1. ZrIr2Zn in Fm-3m, neutral Zn-on-Ir antisite, 32-atom cell, from the pure elements: DFT-PBEsol E_form 1.1 eV
2. Ca2MgNi2 in C2/m: HSEsol density of states within about 0.4 eV of the Fermi energy 0.341 states/eV per atom